Calculated properties

Compound; Case; Method; Remark; Minimum Si–Ge bond length [Å]; Maximum Si–Ge bond length [Å]; r(Si_surf–O_ads) [Å]
adsorbate-free (100) surface of Si₀.₅Ge₀.₅ with p(2×2)-ordered tilted dimers; "surface Si atom (bonded to 3 Ge, and to O of the adsorbate; 4.4 Å below the adsorbate-free surface's top heavy atom) beside reacted O3 (split into 3 × O (on Si)), coverage 0.82 × 10¹⁴ cm⁻²"; r2SCAN+rVV10; "one random arrangement of the alloy; other products may be lower"; 2.36; 2.42; 1.64